{"compound": "hydroxylated monoclinic HfO2(-111), with 2.3 terminal OH and 2.3 bridging OH per nm²", "system": "N atom (bonded to C and W; one of 2 alike) of intact adsorbed W(NtBu)2(NMe2)2, coverage 0.57 per nm²", "method": "HSE06 ΔSCF on r²SCAN+rVV10 geometries", "remark": "not checked against measurements; at best metastable, as a reacted form is lower", "core-level N 1s binding-energy shift (relative to N bonded to C and W in gaseous W(NtBu)2(NMe2)2) [eV]": 0.24}
{"compound": "2×1-reconstructed Ge(100) slab with both atoms of every dimer singly H-terminated", "system": "N atom (in C9H17N2Zr; bonded to 2 C and Zr; one of 2 alike) of the adsorbed product of the step Ge-H* + ZrCp(NMe2)3 → Ge-Zr(C5H5)(NMe2)2* + HNMe2, adsorbate coverage of 0.78 per nm²", "method": "HSE06 ΔSCF on r²SCAN+rVV10 geometries", "remark": "not checked against measurements; the product may have lower forms", "ΔEB(N 1s) referenced to the mean of 3 N atoms bonded to 2 C and Zr in gas-phase CpZr(NMe2)3 [eV]": -0.13}
{"compound": "uncovered (111) face of iridium", "system": "N atom (in C2H6N; bonded to 2 C, and to Ir of the surface) of the adsorbed product of the step Ti(NMe2)3* → Ti(NMe2)2* + NMe2* (earlier: Ti(NMe2)4 dissociates at its bond to NMe2), adsorbate coverage of 0.98 per nm²", "method": "RPBE ΔSCF on r²SCAN+rVV10 geometries", "remark": "not checked against measurements; the product may have lower forms", "N 1s BE shift vs. N bonded to 2 C and Ti in Ti(NMe2)4(g) (adsorbate-free surface WF added) [eV]": 0.03}
{"compound": "AlN(10-10), with one NH2 on each top Al and one H on each top N", "system": "N atom (in CH6AlN2; bonded to 2 H and N; accepting an H bond from N) of the adsorbed product of the step N-AlMe2* + N2H4 → N-AlMe(NHNH2)* + CH4 (earlier: AlMe3 monomer binds at N-H and loses Me as CH4), coverage 1.08 per nm²", "method": "r²SCAN ΔSCF on r²SCAN+rVV10 geometries", "remark": "not checked against measurements; the product may have lower forms", "N 1s binding energy minus that of N bonded to 2 H and N in gaseous N2H4 [eV]": -1.84, "initial-state N 1s binding energy shift with respect to N bound to 2 H and another N in gaseous N2H4 [eV]": -0.20, "N 1s BE shift due to final-state effects (ref. N bound to 2 H and N in N2H4 vapour) [eV]": -1.64}
{"compound": "OH-terminated bixbyite In2O3(111) with a bridging OH density of 3.4 nm⁻²", "system": "N atom (in C4H12NSi; bonded to 2 C and Si, and to In of the surface) of the adsorbed product of the step O-H* + SiH2(NEt2)2 → O-SiH2(NEt2)* + HNEt2, adsorbate coverage of 0.56 per nm²", "method": "PBEsol ΔSCF on r²SCAN+rVV10 geometries", "remark": "not checked against measurements; the product may have lower forms", "N 1s CLS vs. N bonded to 2 C and Si in gaseous SiH2[N(C2H5)2]2 [eV]": -0.49}
{"compound": "HfO2/GaN(0001)", "system": "N atom (bonded to 3 Ga at 1.90 to 1.92 Å and 1 Hf at 2.61 Å; 0.0 Å from the defect's centre; 0.9 Å into the GaN from the interface at the N face (000-1) of GaN) at an N dangling bond (backed by three Ga) (charge -1; 0.9 Å into the GaN from the interface at the N face (000-1) of GaN) in a stack", "method": "HSE06 ΔSCF", "remark": "atoms' shifts narrowly missed their lab check; one small model of the interface", "N 1s binding energy shift referenced to the average in the interior of defect-free GaN [eV]": -1.09}
{"compound": "low-cristobalite SiO2 (101) facet terminated by single silanols at 4.9/nm²", "system": "N atom (in C16H41N4Nb; bonded to H, 2 C and Nb; donating an H bond to O; N-C 1.48 to 1.50 Å, N-Nb 2.29 Å) of reacted Nb(NtBu)(NEt2)3 (turned into C16H41N4Nb (with H2 from the slab, on O)), adsorbate coverage of 0.61 per nm²", "method": "r²SCAN ΔSCF on r²SCAN+rVV10 geometries", "remark": "not checked against measurements; other products may be lower", "core-level N 1s binding-energy shift (relative to N bonded to 2 C and Nb in gaseous Nb(NtBu)(NEt2)3, a mean over 3 such atoms) [eV]": 2.09, "initial-state part of the N 1s shift (relative to N bonded to 2 C and Nb in gaseous Nb(NtBu)(NEt2)3, a mean over 3 such atoms) [eV]": 2.18, "final-state (screening) part of the N 1s shift (relative to N bonded to 2 C and Nb in gaseous Nb(NtBu)(NEt2)3, a mean over 3 such atoms) [eV]": -0.09}
{"compound": "cubic zinc(II) selenide", "system": "N_Se–V_Se, charge +1, atom: N with 4 Zn at 1.91 to 1.99 Å, part of the defect", "method": "PBEsol ΔSCF on r²SCAN geometries", "remark": "such values missed their lab check", "N 1s XPS chemical shift vs. N on the Se site (q = -1) [eV]": 0.69}
{"compound": "beta-Si3N4", "space_group": "P63/m", "system": "Hf on Si's site next to Hf on Si's site, charge -2, atom: N with 1 Si at 1.63 Å and 2 Hf at 1.99 to 2.00 Å, 2.0 Å from the defect", "method": "r²SCAN ΔSCF", "remark": "such values missed their lab check", "nitrogen 1s core-electron binding energy minus its value at the same site in the defect-free lattice [eV]": -2.96, "N 1s BE shift referenced to the mean over N sites in the pristine host [eV]": -2.86, "N 1s initial-state CLS vs. the equivalent site in defect-free bulk [eV]": -2.46, "final-state term of the N 1s CLS (referenced to the equivalent site in the defect-free bulk) [eV]": -0.50}
{"compound": "OH-terminated amorphous Ta2O5 (4.7 OH nm⁻²)", "system": "N atom (in C6H16HfN2; bonded to 2 C and Hf; one of 2 alike) of the adsorbed product of the step O-H* + O-Hf(NEtMe)3* → (O)2Hf(NEtMe)2* + HNEtMe (earlier: Hf(NEtMe)4 binds at O-H and loses NEtMe as HNEtMe), adsorbate coverage of 0.79 per nm²", "method": "r²SCAN ΔSCF on r²SCAN+rVV10 geometries", "remark": "not checked against measurements; one small patch, and a learned potential made the glass; the surface is metastable, as it has a lower form; the product may have lower forms", "N 1s CLS (reference: N bound to 2 C and 1 Hf in gas-phase TEMAHf) [eV]": -0.33, "nitrogen 1s chemical shift (initial-state part only) vs. N bonded to 2 C and Hf in gas-phase tetrakis(ethylmethylamino)hafnium [eV]": 0.38, "final-state contribution to the N 1s core-level shift relative to N bonded to 2 C and Hf in gas-phase Hf(NEtMe)4 [eV]": -0.71}
{"compound": "Si0.5Ge0.5(100)-p(2×2) (clean, asymmetric-dimer model)", "system": "N atom (bonded to H and 2 Si, and to Si of the surface) of intact adsorbed SiMe3(NHSiMe3), adsorbate coverage of 0.82 per nm²", "method": "r²SCAN ΔSCF on r²SCAN+rVV10 geometries", "remark": "not checked against measurements; one random arrangement of the alloy", "N 1s XPS binding-energy shift relative to N bonded to H and 2 Si in SiMe3(NHSiMe3) vapour [eV]": 1.38, "initial-state part of the N 1s shift (relative to N bonded to H and 2 Si in gaseous SiMe3(NHSiMe3)) [eV]": 3.56, "final-state (screening) part of the N 1s shift (relative to N bonded to H and 2 Si in gaseous SiMe3(NHSiMe3)) [eV]": -2.18}
{"compound": "amorphous SiO2 between TiN(001) electrodes with 1.7 more O per nm²", "system": "N atom (bonded to 5 Ti at 2.04 to 2.11 Å; 2.1 Å from the defect's centre; 2.2 Å into the electrode from the electrode's outer plane) at a Ti vacancy (in the electrode's outer plane) in a stack", "method": "r²SCAN ΔSCF", "remark": "atoms' shifts narrowly missed their lab check; one small model of the interface", "XPS binding-energy shift of N 1s from the same atom's defect-free value [eV]": -0.73}